Simulation summary

Formula  System  Method  Remark  Adsorption energy for molecular (undissociated) adsorption, negative if favorable [eV]
bare TiN(100)  tricarbonyl(trimethylenemethane)ruthenium adsorbed on a full inhibitor layer of methanesulfonic acid (bound by MeSO3H → CH3SO3* + ½ H2; 5.6 per nm²), less one molecule per cell,, 1.78 nm² cell  r²SCAN+rVV10  not checked against measurements; its electronic state is in doubt  -0.82